First-principles data

According to r2SCAN molecular dynamics, the recoil ejection of CuBr from the surface of Br/Cu(111) at a coverage of 1.5 atoms/nm² (kick along the outward normal to the group CuBr as a whole with ligands that it shared with its neighbours, which has 9 Cu-Cu and 2 Br-Cu bonds to the surface and whose Cu lies 2.02 Å below the highest atom, 0.66 nm² cell at 0 K, one trajectory after a recoil of 5.29 eV) has a sphere-integrated magnetic moment on the CuBr fragment after 21.85 fs of 0.00 μB, a sphere-integrated magnetic moment on the CuBr fragment after 43.33 fs of 0.00 μB, a sphere-integrated magnetic moment on the CuBr fragment after 65.67 fs of 0.00 μB, a sphere-integrated magnetic moment on the CuBr fragment after 90.84 fs of 0.00 μB, a sphere-integrated magnetic moment on the CuBr fragment after 120.77 fs of 0.00 μB and a sphere-integrated magnetic moment on the CuBr fragment after 163.38 fs of 0.00 μB.